First-principles data

Cs2MgCdBr6 [P-6m2], 2 + 2 superlattice | DFT (PBEsol) | E_form: -1.62 eV per atom
FePdNiPt [#123], superlattice, 2/2 stacking | DFT (PBEsol) | E_form: -0.09 eV per atom
SnGeSeTe [Pmc21] | GW (G0W0 from PBE) | calculated energy gap: 0.74 eV
NaLaTiSnO6 [#123], superlattice, 2/2 stacking | DFT-LDA | electron effective mass: 0.64 mₑ
SnO2, two-dimensional (2D) nanosheet, two monolayers stacked with a 180° twist, oxygen above tin | PBE+D3(BJ) | adhesion energy between the two layers: 0.335 J/m^2
Hf2N2IBr, sheet, two layers, turned 180°, I over Hf | AM05 (remark: doubtful) | E_vac − E_CBM: 4.83 eV
PtNiGeSi [#6] | WC | mean density of states in a window of roughly ±0.4 eV centred on EF: 0.278 states/eV per atom
Zr3Nb3Hg2 [#150], superlattice, 3/3 stacking | DFT-LDA | mean density of states in a window of roughly ±0.4 eV centred on EF: 1.015 states/eV per atom